{"compound": "Ge3Pb4C3", "space_group": "#160", "method": "MS2", "DOS near EF (about ±0.2 eV) [states/eV per atom]": 0.352}